amorphous InZnO_x (In/Zn = 1/1), O atom (bonded to 1 In and 2 Zn; to 1 In and 3 Zn without the defect; 2.70 Å from the defect) at interstitial H (charge +1; as a hydroxyl; nearest metals Zn at 2.5 Å, Zn at 2.6 Å, Zn at 2.6 Å, Zn at 2.7 Å and Zn at 2.7 Å) by r2SCAN (remark: such values missed their lab check; a learned potential made the glass; the structure isn't a minimum in HSE06; includes a lasting rearrangement of the glass) => ¹⁷O quadrupolar coupling constant C_Q 3.06 MHz, quadrupolar asymmetry parameter ηQ 0.86
amorphous InGaZnO4 of low density (4.75 g/cm³), O atom (bonded to 1 In and 3 Zn; 3.79 Å from the defect) at an O vacancy holding two H (charge 0; as two H on metals; the missing O was bonded to 2 In and 1 Zn; nearest metals In at 2.1 Å, In at 2.5 Å, Zn at 2.5 Å, Zn at 2.6 Å and Zn at 3.7 Å) by HSE06 on r2SCAN geometries (remark: such values missed their lab check; a learned potential made the glass) => ¹⁷O quadrupolar coupling constant C_Q 0.72 MHz